Q: What does ωB97M-V/C-PCM//B3LYP-D4 give for Si-Si bond cleavage in SiH2(SiH3)-SiH3 (a cluster model of silicon) by OH⁻ in aqueous solution (microsolvated by 2 extra waters, 1 mol/L etchant, associative route) (remark: this method missed its lab check)?
A: The G_rel of the product complex (25 °C, reference: infinitely separated reactants) is -79.7 kJ mol⁻¹.